Calculated properties

According to HSE06 on r2SCAN+rVV10 geometries, Pca2₁ ZrO2 with 12.5% Sb on cation sites, compensated by vacancies on 3.12% of O sites (0 GPa, one Zr28Sb4O62 quasirandom supercell, spatially uniform +P to −P switching, cross-plane oxygen motion through Pbcm) (remark: not checked against measurements) has a switching barrier E_b of 192.6 meV per formula unit.
At the HSE06 on r2SCAN+rVV10 geometries level, polar orthorhombic (Pca21) Hf0.5Zr0.5O2 with Mg on 3.12% of the cation sites and compensating vacancies on 1.56% of the O sites ((001) film at +2% biaxial strain, one quasi-random Zr16Hf15MgO63 cell, uniform polarization reversal with oxygen crossing the cation planes, through Pbcm) (remark: not checked against measurements) shows a switching barrier E_b of 184.9 meV per formula unit.
At the PBEsol level, wurtzite AlN alloyed with B at 8.33% of cation sites, with B filling contiguous (0001) planes in turn (homogeneous ferroelectric switching via the layered hexagonal (h-BN-like) state, Al44B4N48 supercell, zero external stress) (remark: not checked against measurements) shows a switching barrier E_b of 255.3 meV per formula unit and a reaction energy of polarization switching, E_final − E_initial, without dopant rearrangement of -0.1 meV per formula unit.
According to r²SCAN, wurtzite ZnO doped with 16.7% Mg on the cation sites ((0001) film, biaxial strain ε = +3%, one Zn40Mg8O48 quasirandom cell, lowest-lying unconstrained +P to −P path found, 48 f.u.) (remark: not checked against measurements) has a switching barrier E_b of 46.1 meV per formula unit.
At the r²SCAN level, HfO2, polar orthorhombic phase (Pca21) (film orientation (111), biaxial strain +1%, switching mode uniform, path via tetragonal) (remark: not checked against measurements) shows a switching barrier E_b of 79.5 meV per formula unit and a spontaneous polarization P_s (half the switched charge along c) of 49.6 μC/cm².
According to r²SCAN, germanium-doped Hf0.5Zr0.5O2 in the polar Pca2_1 phase, Ge on 6.25% of cation sites ((111) film, biaxial strain ε = 0%, one Hf15Zr15Ge2O64 quasirandom cell, lowest-lying unconstrained +P to −P path found, 32 f.u.) (remark: not checked against measurements; the saddle is unconfirmed) has a switching barrier E_b of 14.9 meV per formula unit.
According to r2SCAN+rVV10, Pca2₁ Hf0.5Zr0.5O2 with 6.25% Gd on cation sites, compensated by vacancies on 1.56% of O sites ((001) film, biaxial strain ε = +1%, one Hf15Zr15Gd2O63 quasirandom cell, lowest-lying unconstrained +P to −P path found, 32 f.u.) (remark: not checked against measurements; the saddle is unconfirmed) has a switching barrier E_b of 28.6 meV per formula unit.
At the r2SCAN+rVV10 level, polar orthorhombic (Pca21) HfO2 with uncompensated vacancies on 3.12% of the O sites ((111) film at -2% biaxial strain, Hf32O62 cell, uniform polarization reversal through the tetragonal structure) (remark: not checked against measurements) shows a switching barrier E_b of 69.4 meV per formula unit, a reaction energy of polarization switching, E_final − E_initial, without dopant rearrangement of -1.3 meV per formula unit, a spontaneous polarization P_s (half the switched charge along c) of 59.6 μC/cm² and a spontaneous polarization P_s perpendicular to the film plane of 35.6 μC/cm².
At the r²SCAN level, ferroelectric Pca21-phase HfO2 with uncompensated V_O (1.56% of O sites) (polar–spacer layer exchange pathway, uniform ferroelectric switching in a Hf32O63 supercell at zero stress) (remark: not checked against measurements; another path to the same state is lower) shows a switching barrier E_b of 77.1 meV per formula unit.
According to PBEsol, Pca2₁ Hf0.5Zr0.5O2 with 6.25% Sc on cation sites, compensated by vacancies on 1.56% of O sites ((111) film, biaxial strain ε = +3%, one Hf15Zr15Sc2O63 quasirandom cell, lowest-lying unconstrained +P to −P path found, 32 f.u.) (remark: not checked against measurements) has a switching barrier E_b of 13.8 meV per formula unit.
According to r²SCAN, Pca2₁ Hf0.5Zr0.5O2 with 3.12% Ca on cation sites, compensated by vacancies on 1.56% of O sites ((111) film, biaxial strain ε = -3%, one Zr16Hf15CaO63 quasirandom cell, lowest-lying unconstrained +P to −P path found, 32 f.u.) (remark: not checked against measurements) has a switching barrier E_b of 24.0 meV per formula unit.
According to HSE06 on r2SCAN+rVV10 geometries, the polar Pca2₁ phase of ZrO2 doped with N on 3.12% of anion sites and compensated by vacancies on 1.56% of O sites (Zr32O61N2 simulation cell under stress-free conditions, homogeneous 180° switching through the Pbcm structure with oxygen crossing the metal-atom planes) (remark: not checked against measurements) has a switching barrier E_b of 175.2 meV per formula unit.
At the r2SCAN+rVV10 level, wurtzite Al0.75Sc0.25N doped with 16.7% La on the cation sites (Al28Sc12La8N48 SQS (one configuration), (0001) film strained biaxially by +2%, homogeneous +P to -P or reverse switching through the layered hexagonal structure) (remark: not checked against measurements) shows a switching barrier E_b of 221.7 meV per formula unit, a reaction energy of polarization switching, E_final − E_initial, without dopant rearrangement of -4.9 meV per formula unit and a spontaneous polarization P_s (half the switched charge along c) of 93.2 μC/cm².
According to HSE06 on r2SCAN+rVV10 geometries, wurtzite AlN doped with 8.33% Gd on the cation sites (Al44Gd4N48 SQS (one configuration), (0001) film strained biaxially by -1%, homogeneous +P to -P or reverse switching through the layered hexagonal structure) (remark: not checked against measurements) has a switching barrier E_b of 494.9 meV per formula unit.
At the LDA level, Pca2₁ Hf0.5Zr0.5O2 with 6.25% Ga on cation sites, compensated by vacancies on 1.56% of O sites (zero pressure, single Hf15Zr15Ga2O63 SQS realization, uniform (no nucleation or domain walls) switching through the tetragonal phase) (remark: not checked against measurements; the tetragonal structure is distorted) shows a switching barrier E_b of 44.3 meV per formula unit, a reaction energy of polarization switching, E_final − E_initial, without dopant rearrangement of 36.3 meV per formula unit and a spontaneous polarization P_s (half the switched charge along c) of 47.9 μC/cm².
At the PBEsol level, polar orthorhombic (Pca21) Hf0.5Zr0.5O2 with Gd on 12.5% of the cation sites and compensating vacancies on 3.12% of the O sites (stress-free, one quasi-random Hf14Zr14Gd4O62 cell, uniform polarization reversal with oxygen crossing the cation planes, through Pbcm) (remark: not checked against measurements) shows a switching barrier E_b of 161.6 meV per formula unit, a reaction energy of polarization switching, E_final − E_initial, without dopant rearrangement of 24.1 meV per formula unit and a spontaneous polarization P_s (half the switched charge along c) of 69.9 μC/cm².
According to r2SCAN+rVV10, HfO2:(V,N) in the polar Pca2₁ phase, 3.12% cation-site V and 1.56% anion-site N (zero pressure, single Hf31VO63N SQS realization, uniform (no nucleation or domain walls) switching through the tetragonal phase) (remark: not checked against measurements; the tetragonal structure is distorted) has a switching barrier E_b of 80.9 meV per formula unit, a reaction energy of polarization switching, E_final − E_initial, without dopant rearrangement of 2.9 meV per formula unit and a spontaneous polarization P_s (half the switched charge along c) of 51.8 μC/cm².
At the r²SCAN level, Pca2₁ ZrO2 with 3.12% Mg on cation sites, compensated by vacancies on 1.56% of O sites ((111) film, biaxial strain ε = +2%, one Zr31MgO63 quasirandom cell, lowest-lying unconstrained +P to −P path found, 32 f.u.) (remark: not checked against measurements) shows a switching barrier E_b of 14.2 meV per formula unit.
According to r2SCAN+rVV10, polar orthorhombic (Pca21) Hf0.5Zr0.5O2 with Fe on 6.25% of the cation sites and compensating vacancies on 1.56% of the O sites (stress-free, one quasi-random Hf15Zr15Fe2O63 cell, uniform polarization reversal with oxygen crossing the cation planes, through Pbcm) (remark: not checked against measurements) has a switching barrier E_b of 134.7 meV per formula unit, a reaction energy of polarization switching, E_final − E_initial, without dopant rearrangement of 4.3 meV per formula unit and a spontaneous polarization P_s (half the switched charge along c) of 68.2 μC/cm².
According to PBEsol, wurtzite Al0.67Sc0.33N with Ga on 16.7% of the cation sites ((0001) film at -2% biaxial strain, one quasi-random Al24Sc16Ga8N48 cell, lowest unconstrained path found for polarization reversal in 48 formula units) (remark: not checked against measurements) has a switching barrier E_b of 74.1 meV per formula unit.
According to r²SCAN, Al/Ta co-substituted Pca2₁ Hf0.5Zr0.5O2 (Al on 3.12% of cation sites, Ta on 3.12% of cation sites) (0 GPa, one Hf15Zr15AlTaO64 quasirandom supercell, spatially uniform +P to −P switching, cross-plane oxygen motion through Pbcm) (remark: not checked against measurements) has a switching barrier E_b of 159.7 meV per formula unit, a reaction energy of polarization switching, E_final − E_initial, without dopant rearrangement of -1.3 meV per formula unit and a spontaneous polarization P_s (half the switched charge along c) of 72.1 μC/cm².
According to HSE06 on r2SCAN+rVV10 geometries, Lu/Ta co-substituted Pca2₁ HfO2 (Lu on 3.12% of cation sites, Ta on 3.12% of cation sites) (zero pressure, single Hf30LuTaO64 SQS realization, uniform (no nucleation or domain walls) switching through the tetragonal phase) (remark: not checked against measurements) has a switching barrier E_b of 75.1 meV per formula unit.
According to PBEsol, wurtzite Al0.75Sc0.25N doped with 8.33% B on the cation sites ((0001) film, biaxial strain ε = 0%, one Al32Sc12B4N48 quasirandom cell, lowest-lying unconstrained +P to −P path found, 48 f.u.) (remark: not checked against measurements) has a switching barrier E_b of 50.0 meV per formula unit.
At the PBEsol level, tin-doped ZrO2 in the polar Pca2_1 phase, Sn on 18.8% of cation sites (0 GPa, one Zr26Sn6O64 quasirandom supercell, spatially uniform +P to −P switching, cross-plane oxygen motion through Pbcm) (remark: not checked against measurements) shows a switching barrier E_b of 134.7 meV per formula unit, a reaction energy of polarization switching, E_final − E_initial, without dopant rearrangement of 1.6 meV per formula unit and a spontaneous polarization P_s (half the switched charge along c) of 73.9 μC/cm².
According to HSE06 on r2SCAN+rVV10 geometries, wurtzite GaN with Mg on 12.5% of the cation sites and Hf on 12.5% of the cation sites (stress-free, one quasi-random Ga36Mg6Hf6N48 cell, lowest unconstrained path found for polarization reversal in 48 formula units) (remark: not checked against measurements) has a switching barrier E_b of 81.6 meV per formula unit.
At the r2SCAN+rVV10 level, wurtzite AlN doped with 33.3% Sc on the cation sites (Al32Sc16N48 SQS (one configuration), (0001) film strained biaxially by -1%, homogeneous +P to -P or reverse switching through the layered hexagonal structure) (remark: not checked against measurements) shows a switching barrier E_b of 299.1 meV per formula unit and a reaction energy of polarization switching, E_final − E_initial, without dopant rearrangement of 1.3 meV per formula unit.
According to r2SCAN+rVV10, Mo-doped polar orthorhombic (Pca2_1) ZrO2 with Mo on 12.5% of the cation sites and compensating vacancies on 6.25% of the cation sites (zero pressure, single Zr26Mo4O64 SQS realization, uniform (no nucleation or domain walls) switching through the tetragonal phase) (remark: not checked against measurements; the tetragonal structure is distorted) has a switching barrier E_b of 95.3 meV per formula unit, a reaction energy of polarization switching, E_final − E_initial, without dopant rearrangement of 56.5 meV per formula unit and a spontaneous polarization P_s (half the switched charge along c) of 41.2 μC/cm².
At the PBEsol level, wurtzite GaN with Zn on 16.7% of the cation sites and Ti on 16.7% of the cation sites (stress-free, one quasi-random Ga32Zn8Ti8N48 cell, uniform polarization reversal through the layered hexagonal structure) (remark: not checked against measurements) shows a switching barrier E_b of 286.9 meV per formula unit, a reaction energy of polarization switching, E_final − E_initial, without dopant rearrangement of -0.6 meV per formula unit and a spontaneous polarization P_s (half the switched charge along c) of 130.0 μC/cm².
At the LDA level, wurtzite AlN doped with 16.7% Sc on the cation sites (Al40Sc8N48 SQS (one configuration), (0001) film strained biaxially by +2%, homogeneous +P to -P or reverse switching through the layered hexagonal structure) (remark: not checked against measurements) shows a switching barrier E_b of 153.2 meV per formula unit and a reaction energy of polarization switching, E_final − E_initial, without dopant rearrangement of 0.7 meV per formula unit.
At the LDA level, polar orthorhombic (Pca21) HfO2 with C on 6.25% of the cation sites (stress-free, one quasi-random Hf30C2O64 cell, lowest unconstrained path found for polarization reversal in 32 formula units) (remark: not checked against measurements) shows a switching barrier E_b of 51.2 meV per formula unit.
At the r2SCAN+rVV10 level, Hf0.5Zr0.5O2, polar orthorhombic phase (Pca21) (ε = -3% (biaxial), (001) film, Hf16Zr16O64 SQS supercell, uniform P reversal, spacer and polar layers trading places) (remark: not checked against measurements) shows a switching barrier E_b of 68.5 meV per formula unit and a spontaneous polarization P_s (half the switched charge along c) of 63.9 μC/cm².
According to PBEsol, polar orthorhombic (Pca21) HfO2 with Co on 3.12% of the cation sites and compensating vacancies on 1.56% of the O sites (stress-free, one quasi-random Hf31CoO63 cell, uniform polarization reversal with the polar and spacer layers swapping roles) (remark: not checked against measurements; another path to the same state is lower) has a switching barrier E_b of 99.0 meV per formula unit.